First-principles data

- Ni2ZnSeO6 in R-3, temperature: 300: HSE06 (remark: without scattering by spins) HSE06 BTE lattice thermal conductivity κL in the best-conducting direction at 300 K 6.75 W m⁻¹ K⁻¹, average lattice thermal conductivity without isotope scattering at 300 K from the Boltzmann transport equation using HSE06 5.22 W m⁻¹ K⁻¹, lattice contribution to the a-axis thermal conductivity at 300 K (HSE06 + BTE) 6.75 W m⁻¹ K⁻¹, lattice thermal conductivity κb at 300 K from HSE06 BTE calculations 6.75 W m⁻¹ K⁻¹, phonon thermal conductivity along c at 300 K from Boltzmann transport calculations with the HSE06 hybrid functional 1.92 W m⁻¹ K⁻¹
- NiCo2(AsO4)2 in C2/m, temperature: 300: HSE06 (remark: without scattering by spins) HSE06 BTE lattice thermal conductivity κL in the best-conducting direction at 300 K 10.09 W m⁻¹ K⁻¹, average lattice thermal conductivity without isotope scattering at 300 K from the Boltzmann transport equation using HSE06 9.09 W m⁻¹ K⁻¹, lattice contribution to the a-axis thermal conductivity at 300 K (HSE06 + BTE) 8.91 W m⁻¹ K⁻¹, lattice thermal conductivity κb at 300 K from HSE06 BTE calculations 8.23 W m⁻¹ K⁻¹, phonon thermal conductivity along c at 300 K from Boltzmann transport calculations with the HSE06 hybrid functional 9.83 W m⁻¹ K⁻¹
- Hf2YYbSi8C3N11 in P1, temperature: 300: HSE06 HSE06 BTE lattice thermal conductivity κL in the best-conducting direction at 300 K 2.93 W m⁻¹ K⁻¹, average lattice thermal conductivity without isotope scattering at 300 K from the Boltzmann transport equation using HSE06 2.75 W m⁻¹ K⁻¹, Γ_4ph/Γ_total of heat-carrying modes (300 K, BTE, HSE06) 9.9 %, mean free path above which phonons carry half of the heat at 300 K (Boltzmann transport, HSE06) 4.1 nm, lattice contribution to the a-axis thermal conductivity at 300 K (HSE06 + BTE) 2.76 W m⁻¹ K⁻¹, lattice thermal conductivity κb at 300 K from HSE06 BTE calculations 2.90 W m⁻¹ K⁻¹
- monoclinic yttrium(III) oxide: HSE06 HSE06 BTE lattice thermal conductivity κL in the best-conducting direction at 300 K 5.29 W m⁻¹ K⁻¹